We ran r²SCAN on the (11-20) surface of ordered Cd0.5Hg0.5S (P3m1) (film 6.3 angstroms in thickness) (remark: doubtful: it includes the strain energy of another functional's geometry) and found that its surface energy γ is 0.33 J/m2.
We ran LDA on the (010) surface of NiCu3 (C2/m) (6.3 Å film) (remark: doubtful: it includes the strain energy of another functional's geometry) and found that its surface energy γ is 2.31 J/m2.
We ran LDA on the (100) surface of YSc3In2N6 (C2/m) (9.8 Å film) (remark: doubtful: it includes the strain energy of another functional's geometry) and found that its surface energy γ is 2.42 J/m2.
When the (010) surface of Y2Hf2O7 (C2/m) (film 14.1 angstroms in thickness) is calculated with LDA (remark: doubtful: it includes the strain energy of another functional's geometry), the surface energy γ is 1.53 J/m2.
We ran GGA-PBE on the (110) surface of ordered Ta0.75Nb0.25C (P4/mmm) (film 9.0 angstroms in thickness) and found that its surface energy γ is 1.55 J/m2.
When the (010) surface of InI (Cmcm) (film 12.4 angstroms in thickness) is calculated with SCAN (remark: doubtful: it includes the strain energy of another functional's geometry), the surface energy γ is 0.10 J/m2.
We ran PET-OMat-S (machine-learned potential) on the (11-20) surface of ordered Ta0.5Nb0.5C (P-6m2) (film 5.6 angstroms in thickness) and found that its surface energy γ is 1.86 J/m2.
We ran r²SCAN on the (110) surface of TiMoSi4 (F222) (8.2 Å film) (remark: doubtful: it includes the strain energy of another functional's geometry) and found that its surface energy γ is 2.43 J/m2.
When the (100) surface of In2AlAs3 (I-4m2) (film 8.4 angstroms in thickness) is calculated with GGA-PBEsol, the surface energy γ is 0.62 J/m2.
We ran GGA-PBEsol on the (11-20) surface of CrFeSeTe (P3m1) (3.9 Å film) and found that its surface energy γ is 0.47 J/m2.
We ran PET-MAD-S 1.6 (machine-learned potential) on the (10-10) surface of alpha-NaS (P-62m) (film 4.4 angstroms in thickness) and found that its surface energy γ is 0.48 J/m2.
We ran GGA-PBE on the (11-20) surface of Ga2PSb (R3m) (4.1 Å film) and found that its surface energy γ is 0.35 J/m2.
We ran MACE-MPA-0 (machine-learned potential) on the (11-20) surface of TaVC (P3m1) (7.5 Å film) and found that its surface energy γ is 3.02 J/m2.
We ran GGA-PBE on the (110) surface of HfTi2N2O (I4mm) (film 8.7 angstroms in thickness) (remark: doubtful: it includes the strain energy of another functional's geometry) and found that its surface energy γ is 1.10 J/m2.
We ran GGA-PBE on the (11-20) surface of CoFe (R-3m) (7.6 Å film) and found that its surface energy γ is 2.35 J/m2.
When the (11-20) surface of ordered AlP0.5As0.5 (R3m) (film 7.9 angstroms in thickness) is calculated with r²SCAN (remark: doubtful: it includes the strain energy of another functional's geometry), the surface energy γ is 0.93 J/m2.
We ran revPBE on the (111) surface of L12 Fe3Ge (film 8.3 angstroms in thickness) (remark: doubtful: it includes the strain energy of another functional's geometry) and found that its surface energy γ is 1.30 J/m2.
We ran PET-OMat-S (machine-learned potential) on the (001) surface of rock-salt ScN (film 18.0 angstroms in thickness) and found that its surface energy γ is 1.16 J/m2.
We ran GGA-PBEsol on the (10-10) surface of wurtzite ZnS (P63mc) (10.0 Å film) (remark: doubtful: it includes the strain energy of another functional's geometry) and found that its surface energy γ is 0.47 J/m2.
When the (100) surface of HfTa4C5 (C2/m) (4.6 Å film) is calculated with GGA-PBEsol, the surface energy γ is 4.16 J/m2.
When the (100) surface of Ru3Pt (Imm2) (film 5.4 angstroms in thickness) is calculated with LDA (remark: doubtful: it includes the strain energy of another functional's geometry), the surface energy γ is 3.59 J/m2.
We ran SevenNet-0 (machine-learned potential) on the (100) surface of ordered MoAs0.5P0.5 (Pmn2_1) (film 8.2 angstroms in thickness) and found that its surface energy γ is 1.29 J/m2.
We ran PET-OMAD-S (machine-learned potential) on the (010) surface of WSiGe (Cmmm) (15.9 Å film) and found that its surface energy γ is 1.91 J/m2.
When the (11-20) surface of AlBN2 (P3m1) (film 8.6 angstroms in thickness) is calculated with r²SCAN (remark: doubtful: it includes the strain energy of another functional's geometry), the surface energy γ is 1.10 J/m2.